First-principles data

[BEEF-vdW] tetragonal Mg3Pd4Al intermetallic in I4/mmm, No. 139, neutral aluminum vacancy, 32-atom cell: density of states within about 0.4 eV of the Fermi level = 0.365 states/eV per atom
[DFT-LDA] orthorhombic strontium lead fluoride SrPb2F6 in Immm, No. 71, (100) slab, 8.3 Å film: surface energy = 0.6 J/m²